Computed values

NbTa$_{5}$C$_{3}$ in P3m1 by MACE-MPA-0 (machine-learned potential) => Hill-averaged shear modulus G$_{H}$ 122.1 GPa, VRH Young's modulus 320.7 GPa, single-crystal elastic constant C11 480.4 GPa, single-crystal elastic constant C12 175.7 GPa, single-crystal elastic constant C13 188.2 GPa, single-crystal elastic constant C33 514.7 GPa
Pb$_{3}$S$_{2}$BrCl in Cm by PET-OMAD-S (machine-learned potential) => Hill-averaged shear modulus G$_{H}$ 8.57 GPa, VRH Young's modulus 22.69 GPa, maximum zone-centre vibrational frequency of the computational cell 226.3 cm^-1, Poisson's ratio from the Hill-averaged bulk and shear moduli 0.325, longitudinal acoustic velocity (polycrystalline average) 2.333 km/s, polycrystalline shear wave velocity 1.189 km/s
Sc2AlF9 in P-3m1 by PBEsol => Hill-averaged shear modulus G$_{H}$ 49.96 GPa, VRH Young's modulus 129.4 GPa, maximum zone-centre vibrational frequency of the computational cell 686.1 cm^-1, enthalpy of mixing ΔH$_{mix}$ from the Pm$\bar{3}$m end members AlF$_{3}$ and ScF$_{3}$ -2.003 meV per atom, Poisson's ratio from the Hill-averaged bulk and shear moduli 0.295, longitudinal acoustic velocity (polycrystalline average) 7.941 km/s
Al2PBi in I-42d by PET-OMAD-S (machine-learned potential) => Hill-averaged shear modulus G$_{H}$ 29.46 GPa, VRH Young's modulus 75.71 GPa, single-crystal elastic constant C11 85.27 GPa, single-crystal elastic constant C12 42.98 GPa, single-crystal elastic constant C13 46.72 GPa, single-crystal elastic constant C33 84.93 GPa